[GGA-PBE] PtPdSi (100) surface (I-4m2), 4.0-Å-thick slab: work function φ = 5.11 eV
[r2SCAN+rVV10] PbSnSe3 (P3m1), sheet, N = 3 layers (remark: doubtful): work function φ = 5.98 eV
[GGA-PBE] WMoSi4 (Cmme), (110) surface, 7.8 Å film: work function φ = 4.79 eV
[GGA-PBEsol] bcc W (111) surface, 14.6-Å-thick slab: work function φ = 4.27 eV [observed: work function = 4.3 eV (single crystal, (111) face, thermionic emission)]
[r²SCAN] AlCu, (100) film, about 11 Å thick: work function φ = 4.68 eV
[r2SCAN+rVV10] PdAs2 (I4/mmm), sheet, N = 5 layers: work function φ = 4.67 eV
[GGA-PBEsol] MoPt2, (001) film, about 12 Å thick, with Pd for the outermost Pt: work function φ = 5.18 eV
[GGA-PBE] hcp Al (10-10) surface (P6_3/mmc), 4.9-Å-thick slab: work function φ = 3.97 eV [observed: Al (α-Al, fcc, Fm-3m): work function = 4.28 eV]